Computed values

Calculations on SrIn2I4 (C2/m, #12) with HSE06 yield a lattice constant a of 15.98 Å, a cell parameter along the b axis of 4.801 Å, a cell parameter along the c axis of 10.45 Å, a D_calc of 4.222 g/cm^3, a ⟨d_NN⟩ of 3.286 Å and an angle between the a and c axes of the conventional cell of 126.0 deg.
With HSE06, we obtain for ordered Na0.125Li0.875 (Im-3m, #229) a near-Fermi-level density of states (DOS, window half-width ≈ 0.4 eV) of 0.374 states/eV per atom and a mixing enthalpy (reference states: Na and Li, both in space group Im-3m) of 25.85 meV/atom.
Calculations on phosphorus incorporated on the copper sublattice in delafossite LaCuO2 (1 of 8 replaced) with mBEEF (remark: doubtful: it includes the strain energy of another functional's geometry) yield a substitutional energy of -0.3 eV.
With GAM, we obtain for a slab model of the (0001) surface of V3Ru2Fe2 (roughly 12 angstroms thick, using the ordered phase's crystallographic axes) (remark: doubtful) a near-Fermi-level density of states (DOS, window half-width ≈ 0.2 eV) of 0.987 states/eV per atom, a spin polarization ratio near the Fermi energy of -26.69 % and a largest single-site spin moment (m_max) of 2.513 Bohr magnetons.
Calculations on a (100) slab of Sc2Ru3In (Cmmm, #65) (4.4 Å thick) with PET-OMAD-S (machine-learned potential) yield a surface energy per unit area of 1.8 J/m2.
Calculations on GdAgCu4 (F-43m) with PBEsol+SOC yield a near-Fermi-level density of states (DOS, window half-width ≈ 0.4 eV) of 0.506 states/eV per atom, a largest single-site spin moment (m_max) of 6.785 Bohr magnetons and a maximum absolute m_orb over all atomic sites of 0.036 Bohr magnetons.
Calculations on a neutral Ta vacancy in TaMoS4 (P1) (36-atom cell, from the pure elements) with MACE-MPA-0 (machine-learned potential) (remark: doubtful: it includes the strain energy of another functional's geometry) yield a defect formation enthalpy ΔH_f of 5.7 eV.
With HSE06, we obtain for Br substituting for Se (site 6 of 8) in a sheet of HfPt4S2Se8 (1 in 16) (remark: doubtful: the cells may differ in a second way, such as a distortion that only some of them made, so their differences needn't come from the stated change) a calculated largest energy gap near the Fermi level of 0.624 eV.
With HSE12, we obtain for Mg2Pd4Sn3 (C2/m, #12) a near-Fermi-level density of states (DOS, window half-width ≈ 0.2 eV) of 0.279 states/eV per atom.
With PBEsol, we obtain for RuIn3 (P42/mnm, #136) a formation enthalpy of -0.1 eV/atom.
With PBEsol, we obtain for zinc incorporated on the cobalt sublattice in SrCo2PAs (I4mm, #107) (1 of 10 replaced) a substitutional energy of 1.2 eV.
Calculations on Mg2Cd5HgS8 (Fmm2, #42) with PET-MAD-S 1.6 (machine-learned potential) yield a Hill shear modulus of 15.95 GPa, a modulus of elasticity (Hill average) of 43.91 GPa, a highest zone-center phonon frequency of the computed cell of 353.9 cm-1, a ΔH_mix relative to MgCd3S4 (P-4m2) and MgHg3S4 (P-4m2) of 1.099 meV/atom, a Voigt-Reuss-Hill Poisson ratio ν_VRH of 0.376 and a longitudinal sound velocity v_l (polycrystalline) of 4.239 km/s.
With PET-MAD-S 1.6 (machine-learned potential), we obtain for Zr4AuAg (P4/mmm, #123) a formation enthalpy of -0.3 eV/atom.
With MACE-MPA-0 (machine-learned potential), we obtain for Co10Ni3Pt3 (Imm2, #44) a bulk modulus B of 218 GPa.
Calculations on a (001) slab of Au8Sn (I4/mmm, #139) (4.1 Å thick) with r2SCAN yield a near-Fermi-level density of states (DOS, window half-width ≈ 0.2 eV) of 0.337 states/eV per atom.
Calculations on Nb2WVS8 (Pmm2, #25) with SOGGA (remark: doubtful) yield a spin polarization ratio near the Fermi energy of -6.52 %.